{"compound": "a-C:H (36 at.% H, C96H54)", "system": "one H2 molecule, at one cell's lowest site, centred 2.58 Å from the nearest atom of the undisturbed glass, closest contact H to H 2.43 Å", "method": "rev-vdW-DF2 on r²SCAN+rVV10 geometries", "remark": "not checked against measurements; the glass is a bond-switching model", "binding energy of the dissolved species in the host (free gas as zero, negative if bound) [eV]": -0.17}
{"compound": "organosilicate glass (SiCOH) with one methyl group to three Si (modelled as Si30C10O55H30)", "system": "one triplet O2 molecule, at one cell's lowest site, centred 2.56 Å from the nearest atom of the undisturbed glass, closest contact O to H 2.65 Å", "method": "r²SCAN+rVV10", "remark": "not checked against measurements; the glass is a bond-switching model; the search can miss sites where the gas takes an electron or reacts", "binding energy of the dissolved species in the host (free gas as zero, negative if bound) [eV]": -0.25, "ZPE correction to the solution energy [eV]": 0.02}
{"compound": "extra Sn atom in organosilicate glass (SiCOH) whose bridges are one-quarter CH2", "system": "charge 0, mean over cells' lowest sites", "method": "PBEsol on r²SCAN geometries", "remark": "not checked against measurements; the glass is a bond-switching model", "formation energy with μ_Sn = E(bulk Sn) [eV]": 2.10, "E_sol (ref. free Sn atom) [eV]": -1.47}
{"compound": "an extra Ba atom in hydrogenated amorphous silicon nitride (SiN:H) with 20% H", "system": "charge +1, Fermi level at mid-gap, mean over cells' lowest sites", "method": "r²SCAN+rVV10 on r²SCAN geometries", "remark": "not checked against measurements; the glass is a bond-switching model; charge or spin leaves the guest in some cells", "formation energy with μ_Ba = E(bulk Ba) [eV]": -1.67, "E_sol (ref. free Ba atom) [eV]": -3.87}
{"compound": "V", "space_group": "Im-3m", "system": "C at an interstitial site (C_{i}), most stable site, C next to 6 V, C taken from CH4 with release of H2", "method": "r²SCAN+rVV10 on rescaled r²SCAN geometries", "remark": "the same calculation in r2SCAN missed its lab check on heats of solution; run without spin, though r2SCAN would give the crystal moments", "energy of solution ΔE_sol (ZPE not included) [eV]": -0.02, "dissolution energy with r2SCAN zero-point correction [eV]": -0.57}
{"compound": "NiSi", "space_group": "Pnma", "system": "V_Ni–F complex, F next to 2 Si, including the vacancy's formation, F taken from HF with release of H2, removed Ni referred to the pure element", "method": "r²SCAN", "remark": "not checked against measurements", "energy of solution ΔE_sol (ZPE not included) [eV]": 3.61, "ZPE-corrected solution energy [eV]": 3.55}
{"compound": "CuAl2", "space_group": "I4/mcm", "system": "interstitial B, most stable site, B next to 5 Al and 2 Cu, B taken from B2H6 with release of H2", "method": "RPBE on rescaled r²SCAN geometries", "remark": "not checked against measurements", "energy of solution ΔE_sol (ZPE not included) [eV]": 1.13, "dissolution energy with r2SCAN zero-point correction [eV]": 0.80}
{"compound": "an extra Ca atom in amorphous silicon oxycarbide with 9% C and no H", "system": "charge +2, Fermi level at mid-gap, mean over cells' lowest sites", "method": "DD-PBE0 on r²SCAN geometries", "remark": "not checked against measurements; the glass is a bond-switching model", "E_sol (ref. free Ca atom) [eV]": -4.15}
{"compound": "Ag_i in amorphous W2C", "system": "relaxed from the largest voids, mean over sites", "method": "RPBE on r²SCAN geometries", "remark": "not checked against measurements; a learned potential made the glass; the glass settled further at some sites", "formation energy with μ_Ag = E(bulk Ag) [eV]": 2.56}
{"compound": "amorphous Si40C44H60 (SiC:H, [H] = 42 at.%)", "system": "one NH3 molecule, at one cell's lowest site, centred 1.76 Å from the nearest atom of the undisturbed glass, closest contact H to H 1.82 Å", "method": "rev-vdW-DF2 on r²SCAN+rVV10 geometries", "remark": "not checked against measurements; the glass is a bond-switching model", "binding energy of the dissolved species in the host (free gas as zero, negative if bound) [eV]": -0.22}
{"compound": "densified a-SiO2", "system": "one Xe atom, at one cell's lowest site, centred 2.95 Å from the nearest atom of the undisturbed glass, closest contact Xe to O 3.15 Å", "method": "PBE0-D3(BJ) on r²SCAN+rVV10 geometries", "remark": "not checked against measurements; the glass is a bond-switching model", "binding energy of the dissolved species in the host (free gas as zero, negative if bound) [eV]": -0.04}
{"compound": "CoSi2", "space_group": "Fm-3m", "system": "Ni at an interstitial site (Ni_{i})", "method": "PBEsol on r²SCAN geometries", "remark": "not checked against measurements; it pushes an atom of Co off its site", "heat of solution of Ni from bulk nickel [eV]": -0.94}
{"compound": "Al_i in amorphous LaAlO3", "system": "charge +1, Fermi level at mid-gap, mean over cells' lowest sites", "method": "DD-PBE0 on r²SCAN geometries", "remark": "not checked against measurements; a learned potential made the glass", "E_sol (ref. free Al atom) [eV]": -3.95}
{"compound": "an extra Ir atom in hydrogenated amorphous silicon carbonitride (SiCN:H) with 39% H", "system": "charge 0, mean over cells' lowest sites", "method": "DD-PBE0 on r²SCAN geometries", "remark": "not checked against measurements; the glass is a bond-switching model", "E_sol (ref. free Ir atom) [eV]": -4.52}
{"compound": "TaC", "space_group": "Fm-3m", "system": "Ag-for-C substitution (Ag_{C})", "method": "r²SCAN", "remark": "not checked against measurements", "Ag impurity formation energy, referenced to bulk Ag and diamond [eV]": 6.14}
{"compound": "Ta5N6", "space_group": "P63/mcm", "system": "Cu-for-N substitution (Cu_{N})", "method": "optB86b-vdW on r²SCAN geometries", "remark": "not checked against measurements", "E_sol(Cu) vs. bulk Cu and N2 [eV]": 3.68}